Calculated properties

skutterudite NiP3, metal: Li, role: anode; r²SCAN; mean voltage with Li down to 0.05 V: 0.92 V; capacity for Li down to 0.05 V: 1591 mAh/g; change of volume with Li down to 0.05 V: 214 %